DFT results

Q: What does GW (G0W0@r²SCAN) give for YF₃ (Cmcm)?
A: The calculated band-gap energy is 12.03 eV.

Task: estimate the r2SCAN result for BaMoCoP₂ (I4̄m2).
Answer: electric field gradient V_zz at Ba -11.6 ×10²¹ V/m², EFG asymmetry (Ba) 0.01, magnitude of e²qQ/h at the Ba site 66.5 MHz, highest Ba NQR frequency 33.2 MHz, electric field gradient V_zz at Mo 4.33 ×10²¹ V/m² and EFG asymmetry (Mo) 0.01

Q: What does r2SCAN give for Y3Ga5ZrO14 (P321)?
A: The band gap pressure coefficient is 32.7 meV/GPa, the calculated volume deformation potential of the band gap a_V is -4.70 eV, the calculated V(∂E_g^dir/∂V) is -4.75 eV and the bulk modulus (K) is 144 GPa.

Q: What does r2SCAN give for Cr₂Mn₂₁C₆ (P1) (remark: metallic, and in good metals electrons carry most of the heat)?
A: The K/μ is 1.29, the speed of sound (longitudinal) is 5.99 km/s, the S-wave velocity V_S is 3.70 km/s, the average sound velocity is 4.08 km/s, the Debye temperature (Θ_D) is 553 K and the minimum lattice thermal conductivity κ_min is 1.5 W/m-K.

Q: What does r2SCAN give for Ba₂Au₃GaGe₄ (P4̄m2)?
A: The interband contribution to ε_2 at 0.5 eV is 72, the interband contribution to ε_2 at 0.75 eV is 36, the interband contribution to ε_2 at 1 eV is 28, the interband contribution to ε_2 at 1.25 eV is 19, the interband contribution to ε_2 at 1.5 eV is 19 and the interband contribution to ε_2 at 2 eV is 15.

Task: estimate the r2SCAN result for Ca₂NiAl₄Sn₂ (I4/mmm).
Answer: average interband ε₂ between 800 and 2500 nm 15

Q: What does r²SCAN+U give for Na₈Fe₂O₇ (P2₁/c)?
A: The first-neighbor distance r(Fe–O) is 1.87 Å and the first-neighbor distance r(Na–O) is 2.20 Å.

Task: estimate the r²SCAN+rVV10 result for Ge₅Te₆ (C2/m).
Answer: elastic tensor component C46 3.2 GPa

Task: estimate the r2SCAN result for MgPtCuAl (F4̄3m).
Answer: calculated fundamental gap including spin–orbit effects 0.00 eV

Task: estimate the r2SCAN result for CaYAgTe₂Se (Cmcm).
Answer: non-SOC r2SCAN band gap 1.14 eV

Q: What does r2SCAN give for TaMoGaC (P3̄m1)?
A: The magnitude of e²qQ/h at the Mo site is 0.161 MHz, the highest Mo NQR frequency is 0.048 MHz, the electric field gradient V_zz at Ga is -12.4 ×10²¹ V/m², the EFG asymmetry (Ga) is 0.00, the magnitude of e²qQ/h at the Ga site is 51.4 MHz and the highest Ga NQR frequency is 25.7 MHz.

Q: What does r2SCAN give for Y3Ag2Zn7 (R-3m)?
A: The ε′(633 nm) is -9.7 and the imaginary permittivity ε″ at 633 nm is 7.9.